Computed values

compound & space group & system & method & remark & result \\
\hline
trigonal Ti$_{2}$CuAl$_{3}$ & P3m1 & - & DFT (LDA) & doubtful: it includes the strain energy of another functional's geometry & ΔH$_{f}$ -0.1 eV per atom \\
AsBiCd2KNa & Imm2 & - & DFT-r2SCAN & - & ΔH$_{f}$ -0.4 eV per atom \\
trigonal AlSnO$_{3}$ & P-31m & - & PET-MAD-S 1.6 (machine-learned potential) & - & bulk modulus B$_{0}$ 113 GPa \\
trigonal TiSi$_{3}$C$_{4}$ & P3m1 & - & DFT-HSE06 & - & calculated band gap 1.7 eV \\
tetragonal CdCN$_{2}$ & I-4m2 & - & PET-OMat-S (machine-learned potential) & - & bulk modulus B$_{0}$ 57 GPa \\
monoclinic PtPdSe$_{4}$ & C2/m & - & r2SCAN+D3(BJ)-ATM & - & DOS within ~0.2 eV of E$_{F}$ 0.300 states/eV per atom \\
orthorhombic MgInAl & Imma & - & DFT-r2SCAN & - & theoretical density 4.119 g/cm³; average nearest-neighbor distance ⟨d$_{NN}$⟩ 2.831 Å; a-axis length 5.257 Å; cell length b 6.901 Å; lattice constant c 7.384 Å; ⟨d$_{NN}$⟩ (In site, 6-fold coordination) 2.986 Å \\
half-Heusler TiPtGe & F-43m & -0.8% biaxial strain in the (001) plane & DFT-r2SCAN & - & calculated minimum direct energy gap 1.983 eV \\
tetragonal V$_{7}$W & I4/mmm & - & DFT-HSE06 & - & calculated band gap 0.0 eV \\
cubic CoRu$_{7}$ & Fm-3m & - & PET-OMat-S (machine-learned potential) & - & polycrystalline longitudinal sound velocity 6.504 km/s; polycrystalline transverse sound velocity 3.728 km/s; Debye temperature (elastic) 518.7 K \\
β-SeO2 & Pmc21 & +1.6% biaxial strain in the (001) plane & PBE0 & - & calculated minimum direct energy gap 5.951 eV \\
Ba2AuAs & Fm-3m & - & DFT-r2SCAN & - & lowest optical phonon frequency at Γ (imaginary shown as negative) 56.50 cm^-1 \\
In3Al2N5 & I-4m2 & - & DFT-PBEsol & - & ΔH$_{f}$ -0.5 eV per atom \\
triclinic SiGeN$_{2}$O & P1 & - & DFT-HSE06 & - & calculated band gap 5.2 eV \\
orthorhombic HfTaNb$_{2}$C$_{4}$ & Cmmm & - & SevenNet-l3i5 (machine-learned potential) & without LO-TO splitting & ω$_{max}$(Γ) 689 cm^-1 \\
Sn3Se4Te2 & C2/m & - & HSE06+D3(BJ) & - & DOS within ~0.4 eV of E$_{F}$ 0.287 states/eV per atom \\
tetragonal Y$_{2}$Pd$_{2}$O$_{5}$ & P4$_{2}$/m & - & SCAN+rVV10 & - & ΔH$_{f}$ -2.6 eV per atom \\
LiAlC2O6 & R-3 & - & PET-OMat-S (machine-learned potential) & - & lowest optical phonon frequency at Γ (imaginary shown as negative) 204.7 cm^-1 \\
cubic LiHfRhSi & F-43m & - & DFT (LDA) & - & ΔH$_{f}$ -0.8 eV per atom \\
PtAl4 & R-3m & on the lattice of NiAl4 & PET-OMat-S (machine-learned potential) & - & lowest optical phonon frequency at Γ (imaginary shown as negative) 83.19 cm^-1 \\
monoclinic Pb$_{3}$SSe$_{2}$ & C2/c & - & BEEF-vdW & doubtful & electron band mass 0.16 mₑ \\
cubic LiZnAs & F-43m & lattice parameters set to LiZnP values & PET-OMat-S+D3(BJ) (machine-learned potential) & - & bulk modulus B$_{0}$ 106 GPa \\
In3AlP3Sb & Pmm2 & - & DFT (LDA) & - & ΔH$_{f}$ -0.2 eV per atom \\
LiNbRhGa & F-43m & - & DFT-PBEsol & - & bulk modulus B$_{0}$ 168 GPa \\